Simulation summary

Within MS-PBEl, BaBr6CsSb (#149) is found to have a V/N of 50.4 Å^3/atom.
CdSiP2 (cadmium silicon phosphide) (#122) (+2% biaxial strain in the (100) plane) was studied in WC, where its calculated smallest valence-to-conduction band gap at the same k-point equals 1.393 eV. In the lab, unstrained CdSiP2 (I-42d) shows a smallest direct gap of 2.71 eV (300 K, reflectance spectra).